natrotantite (Ta4Na2O11) by HSE06, on the structure from r2SCANh, of the electrons alone, at long wavelengths → HSE06 refractive index 2.098, birefringence at the HSE06 level 0.058
triclinic Mg3Na5Sb2O10 [P1] by HSE06, on the structure from r2SCAN+U, of the electrons alone, at long wavelengths → HSE06 refractive index 1.798, birefringence at the HSE06 level 0.118
monoclinic Ti3FeRbO8 [Cm] by HSE06, on the structure from r2SCAN+U, of the electrons alone, at long wavelengths → HSE06 refractive index 2.199, birefringence at the HSE06 level 0.232
orthorhombic AsPO5 [P212121] by HSE06, on the structure from r2SCAN+rVV10, of the electrons alone, at long wavelengths → HSE06 refractive index 1.724, birefringence at the HSE06 level 0.050
triclinic MoLuO4 [P-1] by HSE06, on the structure from r2SCAN+rVV10, of the electrons alone, at long wavelengths → HSE06 refractive index 2.240, birefringence at the HSE06 level 0.455
monoclinic WO3 [P21/c] by HSE06, on the structure from r2SCANh, of the electrons alone, at long wavelengths → HSE06 refractive index 2.197, birefringence at the HSE06 level 0.240; vs observed: WO3 (phase not stated): refractive index 2 (at 2000 nm, probably evaporated film)
wolframite-type MnMoO4 [P2/c] by HSE06, on the structure from r2SCAN+U, of the electrons alone, at long wavelengths → HSE06 refractive index 2.351, birefringence at the HSE06 level 0.223; vs observed: MnMoO4 (C2/m): refractive index 2.11 (mean index, strongly birefringent)
CuCr2O4 [I41/amd] by HSE06, on the structure from r2SCAN+U, of the electrons alone, at long wavelengths → HSE06 refractive index 2.316, birefringence at the HSE06 level 0.065
tetragonal GaInZnTe4 [I-4] by HSE06, on the structure from r2SCANh, of the electrons alone, at long wavelengths → HSE06 refractive index 2.874, birefringence at the HSE06 level 0.015
monoclinic Ti3PbO7 [P21/m] by HSE06, on the structure from r2SCANh, of the electrons alone, at long wavelengths → HSE06 refractive index 2.318, birefringence at the HSE06 level 0.075
monoclinic CdSr2O2Cl2 [C2/m] by HSE06, on the structure from HSEsol, of the electrons alone, at long wavelengths → HSE06 refractive index 1.786, birefringence at the HSE06 level 0.024
triclinic V3Fe2CuO12 [P-1] by HSE06, on the structure from r2SCAN+U, of the electrons alone, at long wavelengths → HSE06 refractive index 2.269, birefringence at the HSE06 level 0.355
MgTiN2 [R-3m] by HSE06, on the structure from r2SCANh, of the electrons alone, at long wavelengths → HSE06 refractive index 2.924, birefringence at the HSE06 level 0.632
CdZn3Se4 [P-43m] by HSE06, on the structure from HSEsol, of the electrons alone, at long wavelengths → HSE06 refractive index 2.463, birefringence at the HSE06 level 0.000
monoclinic V2HfO6 [C2/m] by HSE06, on the structure from r2SCAN+U, of the electrons alone, at long wavelengths → HSE06 refractive index 2.022, birefringence at the HSE06 level 0.134
monoclinic Sr2B2O5 [P21/c] by HSE06, on the structure from r2SCANh, of the electrons alone, at long wavelengths → HSE06 refractive index 1.627, birefringence at the HSE06 level 0.090
triclinic Hg3GeO4 [P1] by HSE06, on the structure from r2SCAN, of the electrons alone, at long wavelengths → HSE06 refractive index 2.115, birefringence at the HSE06 level 0.502